DFT results

Sn6GaBi (#123) by r²SCAN → optical reflectance for 589 nm light 83.20 %, refractive index at a wavelength of 589 nm 2.098, imaginary part of the refractive index at 589 nm 6.351, refractive index at a wavelength of 193 nm 0.193, imaginary part of the refractive index at 193 nm 2.098
VMn2Ga (Fm-3m) by GGA-PBEsol (remark: doubtful) → optical reflectance for 589 nm light 62.22 %, refractive index at a wavelength of 193 nm 1.285
Ag6GeSO8 (#141) by N12 → optical reflectance for 589 nm light 19.69 %, refractive index at a wavelength of 589 nm 2.517, imaginary part of the refractive index at 589 nm 0.409, refractive index at a wavelength of 193 nm 1.865, imaginary part of the refractive index at 193 nm 0.699